1. monoclinic Bi2Te3 in #12, bismuth-on-tellurium antisite, site 4i at 0.43 0 0.14: HSE transition level ε(+/0) measured from the VBM 0.54 eV, transition level ε(+/0) measured down from the CBM 0.00 eV
2. cubic Cu3N in #221, interstitial nitrogen, in equilibrium with the phases into which the crystal would decompose: r2SCAN with HSE06 band edges (remark: further charges may be stable) formation energy in the +1 charge state with the Fermi level at the valence band maximum 3.45 eV
3. rhombohedral Re6Se7I4 in #161, tellurium atom occupying an iodine lattice site, site 6a at 0 0 0.14: r2SCAN+rVV10 with HSE06 band edges (remark: further charges may be stable) transition level ε(0/-) measured from the VBM 0.73 eV, transition level ε(0/-) measured down from the CBM 1.76 eV
4. Sr2Ge2Se5 in P21/c, interstitial H, in the growth that favours it most: r2SCAN+rVV10 with HSE06 band edges (remark: further charges may be stable) formation energy in the +1 charge state with the Fermi level at the valence band maximum 0.20 eV, formation energy in the -1 charge state with the Fermi level at the valence band maximum 3.39 eV
5. monoclinic Ag2In2Se3S in #5, fluorine atom occupying a sulfur lattice site: HSE transition level ε(+/0) measured from the VBM 1.15 eV, transition level ε(+/0) measured down from the CBM 0.01 eV
6. Cs2KVF6 in R-3m, (01-12) surface, ending in half a plane of Cs over F, from the bulk band edges: r2SCAN+U ionization potential 3.22 eV
7. CaGa2As2 in P63/mmc: r2SCAN with HSE06 band edges p-type pinning energy E_pin(p) − E_VBM -1.17 eV, EC − EF at the n-type dopability limit 0.27 eV
8. AgAlS0.208Se1.792 in I-42d, random alloy: r²SCAN cell volume per atom 24.2 Å3/atom
9. tetragonal AgIn3As2S2 in #115, (001) face, terminated by half a layer of Ag over S, from the bulk band edges: HSE E_vac − E_CBM 5.03 eV
10. tetragonal Sr2FeReO6, (101) face, terminated by half a layer of Fe over O: r²SCAN mean in-plane tensile surface stress -1.3 N/m
11. hexagonal La5Bi3 in #193, (10-11) face, terminated by half a layer of La over Bi: r2SCAN+rVV10 work function Φ 2.91 eV
12. orthorhombic ZnGa2O4 in #74, neutral gallium vacancy, site 4a at 0 0 0, Ga-rich: r²SCAN unrelaxed E_form 10.64 eV
13. tetragonal CsBa2Ta3O10 in #123, interstitial tantalum: r2SCAN with HSE06 band edges (remark: further charges may be stable) emission FWHM at 300 K for hole capture in charge state +4 0.64 eV
14. LiNbO3-type LiTaO3, lanthanum atom occupying a lithium lattice site, in the growth that favours it most: r2SCAN with HSE06 band edges (remark: further charges may be stable) formation energy in the +2 charge state with the Fermi level at the valence band maximum -6.84 eV, formation energy in the +1 charge state with the Fermi level at the valence band maximum -2.01 eV
15. alpha-cristobalite GeO2 in P41212, interstitial O: r2SCAN with HSE06 band edges transition level ε(2+/+) measured from the VBM 0.80 eV, transition level ε(2+/+) measured down from the CBM 4.65 eV, transition level ε(+/0) measured from the VBM 1.61 eV, transition level ε(+/0) measured down from the CBM 3.84 eV, transition level ε(0/-) measured from the VBM 3.58 eV, transition level ε(0/-) measured down from the CBM 1.87 eV
16. Ti5Ge3 in P63/mcm, dilute B solute on Ge's site: r²SCAN (remark: with a chemical potential of -1.94 eV for the replaced atom) solution energy relative to the elemental solute -0.80 eV